F at a vacancy trap on the Ta sublattice of Ta2AlC in P6_3/mmc (F next to 3 Al and 1 Ta) was studied in r2SCAN, where its minimum F-Al distance equals 2.01 Å, its minimum F-Ta distance equals 2.30 Å, its offset of the fluorine atom from the closest occupied aluminum site (perfect-crystal position) equals 1.78 Å and its shortest F–V_Ta distance equals 2.2 Å.